formula	symmetry	system	method	result
PSnTe2Y4	#10	P2/m order with 46% unlike pairs	MVS	density of states within about 0.4 eV of the Fermi energy 0.283 states/eV per atom
Al8Ti	#139	-	optPBE-vdW	minimum optical phonon frequency ω_min at the Γ point (imaginary modes negative) 100.7 cm-1